{"formula": "a single Ag adatom on Al(111) under 1.5% of biaxial compression", "xc": "r²SCAN+rVV10", "remark": "not checked against measurements", "hopping diffusion barrier in the easiest direction [eV]": 0.070}